Relaxed structures from a DFT study of Al(CH3)BrCl adsorbed on Al-terminated D023-ZrAl3(110)

They can include metastable forms and reference structures, such as a clean host or a free molecule. Learned potentials proposed many of the starting structures, and made any amorphous part.

A slab (Al67BrCClH3Zr18), relaxed in rev-vdW-DF2 with the first 48 atoms held:
91
Lattice="12.1265 0 0 -0.2084 12.1247 0 0 0 25" pbc="T T F"
Al 6.063 0 6
Al 0.993 1.01 6
Al 8.05 2.021 6
Al 2.979 3.031 6
Al 10.036 4.042 6
Al 4.966 5.052 6
Al -0.104 6.062 6
Al 6.952 7.073 6
Al 1.882 8.083 6
Al 8.938 9.094 6
Al 3.869 10.104 6
Al 10.925 11.114 6
Al 3.529 0.505 7.417
Zr 10.662 1.439 7.417
Zr 5.437 2.602 7.417
Al 0.444 3.537 7.417
Al 7.502 4.546 7.417
Zr 2.508 5.481 7.417
Zr 9.41 6.644 7.417
Al 4.416 7.579 7.417
Al 11.474 8.588 7.417
Zr 6.481 9.523 7.417
Zr 1.256 10.685 7.417
Al 8.389 11.62 7.417
Al 6.063 0 8.834
Al 0.993 1.01 8.834
Al 8.05 2.021 8.834
Al 2.979 3.031 8.834
Al 10.036 4.042 8.834
Al 4.966 5.052 8.834
Al -0.104 6.062 8.834
Al 6.952 7.073 8.834
Al 1.882 8.083 8.834
Al 8.938 9.094 8.834
Al 3.869 10.104 8.834
Al 10.925 11.114 8.834
Zr 3.451 0.581 10.25
Al 10.584 1.516 10.25
Al 5.515 2.525 10.25
Zr 0.522 3.46 10.25
Zr 7.423 4.623 10.25
Al 2.43 5.558 10.25
Al 9.488 6.567 10.25
Zr 4.495 7.502 10.25
Zr 11.396 8.665 10.25
Al 6.403 9.599 10.25
Al 1.334 10.608 10.25
Zr 8.467 11.543 10.25
Al 8.047 2.02 11.57
Al 10.039 4.045 11.582
Al -0.104 6.059 11.586
Al 1.889 8.078 11.586
Al 3.871 10.11 11.562
Al 5.849 12.12 11.617
Al 1.013 1.029 11.722
Al 2.968 3.012 11.723
Al 4.977 5.059 11.715
Al 6.938 7.063 11.709
Al 8.946 9.112 11.713
Al 10.925 11.117 11.688
Zr 10.657 1.459 13.039
Zr 5.453 2.59 13.044
Zr 2.494 5.478 13.046
Zr 1.27 10.672 13.048
Zr 9.407 6.645 13.051
Zr 6.457 9.525 13.088
Al 3.502 0.54 13.421
Al 0.511 3.473 13.423
Al 7.448 4.593 13.38
Al 4.471 7.487 13.371
Al 11.388 8.669 13.441
Al 8.447 11.559 13.384
Al 8.062 2.047 14.211
Al 10.041 4.057 14.235
Al 12.014 6.067 14.239
Al 1.868 8.067 14.235
Al 3.84 10.059 14.193
Al 6.093 0.041 14.378
Al 1.016 1.021 14.541
Al 2.983 3.002 14.542
Al 4.977 5.045 14.526
Al 6.959 7.021 14.499
Al 10.941 11.155 14.47
Al 8.916 9.055 14.639
Al 6.333 9.636 16.002
Cl 6.025 11.891 16.709
Br 8.731 9.451 17.086
H 4.222 8.795 17.242
H 5.531 7.603 17.401
C 5.308 8.683 17.393
H 5.555 9.088 18.387

A slab (Al67BrCClH3Zr18), relaxed in rev-vdW-DF2 with the first 48 atoms held:
91
Lattice="12.1265 0 0 -0.2084 12.1247 0 0 0 25" pbc="T T F"
Al 6.063 0 6
Al 0.993 1.01 6
Al 8.05 2.021 6
Al 2.979 3.031 6
Al 10.036 4.042 6
Al 4.966 5.052 6
Al -0.104 6.062 6
Al 6.952 7.073 6
Al 1.882 8.083 6
Al 8.938 9.094 6
Al 3.869 10.104 6
Al 10.925 11.114 6
Al 3.529 0.505 7.417
Zr 10.662 1.439 7.417
Zr 5.437 2.602 7.417
Al 0.444 3.537 7.417
Al 7.502 4.546 7.417
Zr 2.508 5.481 7.417
Zr 9.41 6.644 7.417
Al 4.416 7.579 7.417
Al 11.474 8.588 7.417
Zr 6.481 9.523 7.417
Zr 1.256 10.685 7.417
Al 8.389 11.62 7.417
Al 6.063 0 8.834
Al 0.993 1.01 8.834
Al 8.05 2.021 8.834
Al 2.979 3.031 8.834
Al 10.036 4.042 8.834
Al 4.966 5.052 8.834
Al -0.104 6.062 8.834
Al 6.952 7.073 8.834
Al 1.882 8.083 8.834
Al 8.938 9.094 8.834
Al 3.869 10.104 8.834
Al 10.925 11.114 8.834
Zr 3.451 0.581 10.25
Al 10.584 1.516 10.25
Al 5.515 2.525 10.25
Zr 0.522 3.46 10.25
Zr 7.423 4.623 10.25
Al 2.43 5.558 10.25
Al 9.488 6.567 10.25
Zr 4.495 7.502 10.25
Zr 11.396 8.665 10.25
Al 6.403 9.599 10.25
Al 1.334 10.608 10.25
Zr 8.467 11.543 10.25
Al 8.05 2.016 11.59
Al 10.039 4.043 11.587
Al -0.105 6.06 11.586
Al 1.89 8.084 11.589
Al 3.874 10.11 11.57
Al 5.85 12.119 11.572
Al 1.013 1.031 11.723
Al 2.96 3.011 11.724
Al 4.961 5.044 11.677
Al 6.939 7.064 11.705
Al 8.948 9.109 11.71
Al 10.931 11.118 11.684
Zr 10.656 1.462 13.041
Zr 5.449 2.578 13.046
Zr 2.486 5.487 13.039
Zr 1.282 10.676 13.045
Zr 9.41 6.647 13.053
Zr 6.479 9.521 13.105
Al 3.479 0.555 13.435
Al 0.5 3.483 13.408
Al 7.428 4.606 13.396
Al 4.495 7.482 13.362
Al 11.415 8.661 13.419
Al 8.487 11.54 13.382
Al 6.091 0.013 14.21
Al 8.059 2.022 14.242
Al 10.027 4.057 14.242
Al 12.009 6.07 14.241
Al 1.882 8.074 14.241
Al 3.853 10.075 14.208
Al 1.01 1.033 14.542
Al 2.958 3.016 14.544
Al 4.923 5.014 14.454
Al 10.964 11.153 14.457
Al 6.998 7.034 14.584
Al 8.981 9.06 14.612
Al 6.479 9.489 16.021
Cl 8.739 9.589 16.88
Br 6.324 7.014 16.99
H 4.407 10.244 17.37
C 5.493 10.427 17.445
H 5.648 11.518 17.382
H 5.827 10.092 18.439

A slab (Al67BrCClH3Zr18), relaxed in rev-vdW-DF2 with the first 48 atoms held:
91
Lattice="12.1265 0 0 -0.2084 12.1247 0 0 0 25" pbc="T T F"
Al 6.063 0 6
Al 0.993 1.01 6
Al 8.05 2.021 6
Al 2.979 3.031 6
Al 10.036 4.042 6
Al 4.966 5.052 6
Al -0.104 6.062 6
Al 6.952 7.073 6
Al 1.882 8.083 6
Al 8.938 9.094 6
Al 3.869 10.104 6
Al 10.925 11.114 6
Al 3.529 0.505 7.417
Zr 10.662 1.439 7.417
Zr 5.437 2.602 7.417
Al 0.444 3.537 7.417
Al 7.502 4.546 7.417
Zr 2.508 5.481 7.417
Zr 9.41 6.644 7.417
Al 4.416 7.579 7.417
Al 11.474 8.588 7.417
Zr 6.481 9.523 7.417
Zr 1.256 10.685 7.417
Al 8.389 11.62 7.417
Al 6.063 0 8.834
Al 0.993 1.01 8.834
Al 8.05 2.021 8.834
Al 2.979 3.031 8.834
Al 10.036 4.042 8.834
Al 4.966 5.052 8.834
Al -0.104 6.062 8.834
Al 6.952 7.073 8.834
Al 1.882 8.083 8.834
Al 8.938 9.094 8.834
Al 3.869 10.104 8.834
Al 10.925 11.114 8.834
Zr 3.451 0.581 10.25
Al 10.584 1.516 10.25
Al 5.515 2.525 10.25
Zr 0.522 3.46 10.25
Zr 7.423 4.623 10.25
Al 2.43 5.558 10.25
Al 9.488 6.567 10.25
Zr 4.495 7.502 10.25
Zr 11.396 8.665 10.25
Al 6.403 9.599 10.25
Al 1.334 10.608 10.25
Zr 8.467 11.543 10.25
Al 6.065 0.003 11.584
Al 8.045 2.018 11.583
Al 10.033 4.042 11.562
Al 12.021 6.062 11.592
Al 1.881 8.084 11.601
Al 3.87 10.099 11.573
Al 0.997 1.009 11.704
Al 2.963 3.018 11.709
Al 4.975 5.067 11.707
Al 6.94 7.061 11.716
Al 8.958 9.105 11.725
Al 10.913 11.091 11.726
Zr 10.643 1.437 13.041
Zr 2.487 5.491 13.048
Zr 9.415 6.628 13.047
Zr 6.484 9.54 13.041
Zr 5.422 2.616 13.064
Zr 1.277 10.669 13.059
Al 4.476 7.541 13.341
Al 0.497 3.463 13.369
Al 7.427 4.614 13.4
Al 8.459 11.551 13.427
Al 3.446 0.591 13.458
Al 11.462 8.606 13.454
Al 6.065 0.012 14.236
Al 8.027 2.015 14.234
Al 9.988 4.016 14.189
Al 3.896 10.137 14.213
Al 11.949 6.008 14.319
Al 1.963 8.107 14.353
Al 0.968 1.002 14.507
Al 4.972 5.075 14.511
Al 6.934 7.076 14.532
Al 8.963 9.09 14.544
Al 10.923 11.087 14.547
Al 3.001 3.064 14.642
Al 1.932 5.554 15.832
H 11.341 6.346 16.576
H 11.667 4.594 16.739
C 0.012 5.586 16.661
Cl 2.499 7.592 16.751
Br 2.763 3.674 17.223
H 0.462 5.817 17.646

A slab (Al67BrCClH3Zr18), relaxed in rev-vdW-DF2 with the first 48 atoms held:
91
Lattice="12.1265 0 0 -0.2084 12.1247 0 0 0 25" pbc="T T F"
Al 6.063 0 6
Al 0.993 1.01 6
Al 8.05 2.021 6
Al 2.979 3.031 6
Al 10.036 4.042 6
Al 4.966 5.052 6
Al -0.104 6.062 6
Al 6.952 7.073 6
Al 1.882 8.083 6
Al 8.938 9.094 6
Al 3.869 10.104 6
Al 10.925 11.114 6
Al 3.529 0.505 7.417
Zr 10.662 1.439 7.417
Zr 5.437 2.602 7.417
Al 0.444 3.537 7.417
Al 7.502 4.546 7.417
Zr 2.508 5.481 7.417
Zr 9.41 6.644 7.417
Al 4.416 7.579 7.417
Al 11.474 8.588 7.417
Zr 6.481 9.523 7.417
Zr 1.256 10.685 7.417
Al 8.389 11.62 7.417
Al 6.063 0 8.834
Al 0.993 1.01 8.834
Al 8.05 2.021 8.834
Al 2.979 3.031 8.834
Al 10.036 4.042 8.834
Al 4.966 5.052 8.834
Al -0.104 6.062 8.834
Al 6.952 7.073 8.834
Al 1.882 8.083 8.834
Al 8.938 9.094 8.834
Al 3.869 10.104 8.834
Al 10.925 11.114 8.834
Zr 3.451 0.581 10.25
Al 10.584 1.516 10.25
Al 5.515 2.525 10.25
Zr 0.522 3.46 10.25
Zr 7.423 4.623 10.25
Al 2.43 5.558 10.25
Al 9.488 6.567 10.25
Zr 4.495 7.502 10.25
Zr 11.396 8.665 10.25
Al 6.403 9.599 10.25
Al 1.334 10.608 10.25
Zr 8.467 11.543 10.25
Al 6.059 0.002 11.561
Al 8.051 2.024 11.584
Al 10.033 4.04 11.583
Al -0.105 6.066 11.563
Al 1.883 8.085 11.609
Al 3.867 10.105 11.605
Al 1.011 1.016 11.715
Al 2.966 3.018 11.717
Al 4.975 5.07 11.721
Al 6.934 7.063 11.721
Al 8.951 9.107 11.717
Al 10.921 11.096 11.713
Zr 5.449 2.605 13.044
Zr 2.489 5.484 13.044
Zr 9.408 6.631 13.044
Zr 6.477 9.541 13.041
Zr 10.669 1.431 13.055
Zr 1.279 10.664 13.09
Al 3.498 0.555 13.357
Al 0.51 3.467 13.399
Al 7.426 4.621 13.436
Al 4.429 7.566 13.435
Al 11.425 8.617 13.362
Al 8.457 11.555 13.401
Al 6.104 0.024 14.201
Al 8.059 2.03 14.235
Al 10.026 4.03 14.234
Al 11.998 6.014 14.2
Al 1.83 8.027 14.366
Al 3.916 10.156 14.357
Al 0.999 1.024 14.528
Al 2.977 3.016 14.54
Al 4.953 5.082 14.541
Al 6.922 7.086 14.54
Al 8.951 9.096 14.538
Al 10.911 11.11 14.525
Al 1.43 10.484 16.038
Cl 1.411 8.19 16.678
Br 3.857 10.652 16.842
H 0.862 0.268 17.63
H 11.545 11.119 17.569
C 0.506 11.301 17.585
H 0.904 10.869 18.518

A slab (Al67BrCClH3Zr18), relaxed in rev-vdW-DF2 with the first 48 atoms held:
91
Lattice="12.1265 0 0 -0.2084 12.1247 0 0 0 25" pbc="T T F"
Al 6.063 0 6
Al 0.993 1.01 6
Al 8.05 2.021 6
Al 2.979 3.031 6
Al 10.036 4.042 6
Al 4.966 5.052 6
Al -0.104 6.062 6
Al 6.952 7.073 6
Al 1.882 8.083 6
Al 8.938 9.094 6
Al 3.869 10.104 6
Al 10.925 11.114 6
Al 3.529 0.505 7.417
Zr 10.662 1.439 7.417
Zr 5.437 2.602 7.417
Al 0.444 3.537 7.417
Al 7.502 4.546 7.417
Zr 2.508 5.481 7.417
Zr 9.41 6.644 7.417
Al 4.416 7.579 7.417
Al 11.474 8.588 7.417
Zr 6.481 9.523 7.417
Zr 1.256 10.685 7.417
Al 8.389 11.62 7.417
Al 6.063 0 8.834
Al 0.993 1.01 8.834
Al 8.05 2.021 8.834
Al 2.979 3.031 8.834
Al 10.036 4.042 8.834
Al 4.966 5.052 8.834
Al -0.104 6.062 8.834
Al 6.952 7.073 8.834
Al 1.882 8.083 8.834
Al 8.938 9.094 8.834
Al 3.869 10.104 8.834
Al 10.925 11.114 8.834
Zr 3.451 0.581 10.25
Al 10.584 1.516 10.25
Al 5.515 2.525 10.25
Zr 0.522 3.46 10.25
Zr 7.423 4.623 10.25
Al 2.43 5.558 10.25
Al 9.488 6.567 10.25
Zr 4.495 7.502 10.25
Zr 11.396 8.665 10.25
Al 6.403 9.599 10.25
Al 1.334 10.608 10.25
Zr 8.467 11.543 10.25
Al 6.066 0.003 11.584
Al 8.047 2.019 11.585
Al 10.044 4.041 11.572
Al -0.101 6.064 11.615
Al 1.882 8.083 11.557
Al 3.868 10.107 11.571
Al 1.005 1.026 11.717
Al 2.964 3.025 11.706
Al 4.979 5.068 11.71
Al 6.956 7.069 11.705
Al 8.961 9.105 11.727
Al 10.91 11.097 11.723
Zr 10.645 1.44 13.042
Zr 6.48 9.541 13.044
Zr 1.265 10.681 13.045
Zr 5.424 2.611 13.058
Zr 2.512 5.509 13.067
Zr 9.432 6.622 13.059
Al 0.485 3.49 13.345
Al 3.46 0.569 13.404
Al 4.515 7.512 13.39
Al 8.454 11.554 13.422
Al 7.416 4.625 13.454
Al 11.433 8.613 13.459
Al 6.063 0.019 14.236
Al 8.036 2.018 14.237
Al 10.008 4.016 14.214
Al 1.918 8.146 14.2
Al 3.881 10.131 14.207
Al 12.018 5.995 14.386
Al 0.989 1.034 14.53
Al 2.954 3.018 14.504
Al 6.976 7.096 14.509
Al 8.959 9.099 14.549
Al 10.919 11.099 14.544
Al 4.95 4.997 14.659
Al 2.574 6.089 15.915
H 3.631 8.331 16.82
H 1.859 8.573 16.798
Br 0.379 5.377 16.9
C 2.659 7.824 16.928
Cl 4.442 5.112 17.009
H 2.571 7.479 17.974
